PBE+D3(BJ) gives a sheet of GeP (space group C2/m) (1 layer) a mean distance to the nearest neighbour of 2.351 Å, a height between the outermost atoms of 4.962 Å, a lattice constant a of 3.630 Å and a lattice constant b of 21.16 Å. DFT-PBE predicts that the (001) surface of Fe2Co (space group Fmmm) (18.1 Å film) has a mean distance to the nearest neighbour of 2.437 Å, a distance between the film's outermost nuclei of 15.98 Å and a shortest distance between two atoms of 2.417 Å. DFT (r2SCAN) gives the (001) surface of HfTa2Si6 (space group C222) (19.9 Å film) a mean distance to the nearest neighbour of 2.583 Å, a distance between the film's outermost nuclei of 17.85 Å and a shortest distance between two atoms of 2.549 Å. DFT-PBEsol gives a (100) film of TaWMo (about 8 Å thick (on the ordered crystal's own axes), with Ti for the outermost Mo) a mean distance to the nearest neighbour of 2.614 Å, a height between the outermost atoms of 6.235 Å and a distance from a replaced site to the nearest atom of the rest of the film of 2.609 Å. DFT (r2SCAN) gives the (010) surface of Sr2PdO3 (space group Immm) (6.0 Å film) a mean distance to the nearest neighbour of 2.186 Å, a distance between the film's outermost nuclei of 4.122 Å and a shortest distance between two atoms of 2.028 Å. DFT-PBEsol predicts that the cubic Li₂AgCd (1 1 0) surface (space group F-43m) (slab thickness = 4.6 Å) has a mean distance to the nearest neighbour of 2.781 Å, a distance between the film's outermost nuclei of 3.213 Å and a shortest distance between two atoms of 2.751 Å. DFT-PBE gives a (10-10) film of Pd (about 14 Å thick, with Ag for the outermost Pd) a mean distance to the nearest neighbour of 2.766 Å, a height between the outermost atoms of 12.99 Å and a distance from a replaced site to the nearest atom of the rest of the film of 2.844 Å. DFT-PBE predicts that the (100) surface of Fe2Ni3 (space group C2/m) (7.2 Å film) has a mean distance to the nearest neighbour of 2.434 Å, a distance between the film's outermost nuclei of 6.258 Å and a shortest distance between two atoms of 2.400 Å. r²SCAN+D3(BJ) predicts that a sheet of TaS2 (space group R-3m) (4 layers) has a mean distance to the nearest neighbour of 2.465 Å, a height between the outermost atoms of 21.09 Å and a mean spacing of the layers of 6.018 Å. DFT-PBEsol gives the trigonal PtSeTe (11-20) surface (space group P3m1) (slab thickness = 11.8 Å) a mean distance to the nearest neighbour of 2.515 Å, a distance between the film's outermost nuclei of 9.832 Å and a shortest distance between two atoms of 2.413 Å. DFT-PBEsol gives the trigonal ScInN₂ (11-20) surface (space group P3m1) (slab thickness = 5.3 Å) a mean distance to the nearest neighbour of 2.047 Å, a distance between the film's outermost nuclei of 3.584 Å and a shortest distance between two atoms of 2.001 Å. PBE+D3(BJ) predicts that a sheet of Hf2Se3S3 (space group Pm) (3 layers) has a mean distance to the nearest neighbour of 2.450 Å, a height between the outermost atoms of 24.21 Å and a mean spacing of the layers of 9.035 Å. DFT-PBEsol gives an isolated sheet of WMoTe₂S₂ a mean distance to the nearest neighbour of 2.518 Å, a height between the outermost atoms of 3.454 Å, a lattice constant a of 3.167 Å, a lattice constant b of 6.214 Å, a mean distance from Te to its 3 nearest neighbours of 2.857 Å and a mean distance from S to its 3 nearest neighbours of 2.368 Å. DFT-PBEsol gives the (100) surface of IrPd2NiGe2 (space group P4/nmm) (3.7 Å film) a mean distance to the nearest neighbour of 2.432 Å, a distance between the film's outermost nuclei of 2.272 Å and a shortest distance between two atoms of 2.348 Å. DFT-PBE gives the C54 TiGe₂ (1 0 0) surface (slab thickness = 3.8 Å) a mean distance to the nearest neighbour of 2.542 Å, a distance between the film's outermost nuclei of 2.445 Å and a shortest distance between two atoms of 2.455 Å. DFT (LDA) gives the orthorhombic K₂Se₃ (1 1 0) surface (space group Cmc2₁) (slab thickness = 17.9 Å) a mean distance to the nearest neighbour of 2.717 Å, a distance between the film's outermost nuclei of 17.02 Å and a shortest distance between two atoms of 2.373 Å. DFT (r2SCAN) gives the tetragonal TiZrCN (1 1 0) surface (space group P4/mmm) (slab thickness = 9.0 Å) a mean distance to the nearest neighbour of 2.147 Å, a distance between the film's outermost nuclei of 6.865 Å and a shortest distance between two atoms of 2.006 Å. DFT (r2SCAN) predicts that the monoclinic ZnSnAsP (0 1 0) surface (space group Cc) (slab thickness = 8.1 Å) has a mean distance to the nearest neighbour of 2.414 Å, a distance between the film's outermost nuclei of 6.577 Å and a shortest distance between two atoms of 2.321 Å. DFT-PBEsol predicts that the hexagonal NbSi₂ (0001) surface (slab thickness = 4.4 Å) has a mean distance to the nearest neighbour of 2.552 Å, a distance between the film's outermost nuclei of 2.332 Å and a shortest distance between two atoms of 2.552 Å. DFT-PBEsol gives a (110) film of EuO (about 9 Å thick, with Y for the outermost Eu) a mean distance to the nearest neighbour of 2.347 Å, a height between the outermost atoms of 6.863 Å and a distance from a replaced site to the nearest atom of the rest of the film of 2.317 Å. DFT-PBEsol gives the monoclinic Ir₂SbAsS₂ (0 0 1) surface (space group P2₁) (slab thickness = 5.9 Å) a mean distance to the nearest neighbour of 2.346 Å, a distance between the film's outermost nuclei of 4.597 Å and a shortest distance between two atoms of 2.274 Å. DFT-PBEsol gives the (100) surface of tetragonal BaNi2As2 (space group I4/mmm) (6.1 Å film) a mean distance to the nearest neighbour of 2.490 Å, a distance between the film's outermost nuclei of 4.614 Å and a shortest distance between two atoms of 2.247 Å. DFT-PBE gives the rhombohedral AuAg (11-20) surface (space group R-3m) (slab thickness = 5.9 Å) a mean distance to the nearest neighbour of 2.818 Å, a distance between the film's outermost nuclei of 4.292 Å and a shortest distance between two atoms of 2.786 Å. DFT-PBEsol gives a (110) film of Fe (about 11 Å thick, with Ir for the outermost Fe) (remark: doubtful) a mean distance to the nearest neighbour of 2.398 Å, a height between the outermost atoms of 9.794 Å and a distance from a replaced site to the nearest atom of the rest of the film of 2.458 Å.